| formula | symmetry | system | method | result |
|---|---|---|---|---|
| V₃WZr₂ | R-3m, rhombohedral | on the lattice of Zr2WMo3 | r²SCAN+rVV10+SOC | density of electronic states g(E) within roughly 0.2 eV on either side of the Fermi level 1.945 states/eV per atom |
| AlCoIrZr | F-43m, cubic | -1.2% biaxial strain in the (001) plane | HSE06 | lowest optical-branch frequency at the BZ center (negative for an imaginary mode) 163.0 cm⁻¹ |
| Cd₂Se₇Zn₅ | R3m, rhombohedral | - | PBEsol | lowest optical-branch frequency at the BZ center (negative for an imaginary mode) 23.40 cm⁻¹ |
| Ti2Mo2Ru | I4/mmm | - | rev-vdW-DF2 | density of electronic states g(E) within roughly 0.2 eV on either side of the Fermi level 0.484 states/eV per atom |